Fe on Ga's site with added H near the interface of SiO2 on the polar faces of GaN, 3.2 Å into the GaN from interface 1, the Ga face, (0001), of GaN against SiO2 | DFT-r2SCAN (remark: one site in one model; its depth differs with its charge; not checked against measurements) | binding energy with respect to atomic H (positive = exothermic binding), q = +1 → +1 3.16 eV | binding energy with respect to atomic H (positive = exothermic binding), q = 0 → 0 2.33 eV | binding energy with respect to atomic H (positive = exothermic binding), q = -1 → -1 1.90 eV | binding energy of H in the p-type limit (EF at the GaN VBM, free-atom reference, positive if bound) 3.07 eV | hydrogen binding energy referenced to the isolated atom (Fermi energy at the center of the GaN bandgap, positive if favorable) 2.33 eV | E_bind(H) (isolated-atom reference, exothermic positive, EF = E_CBM of GaN) 2.10 eV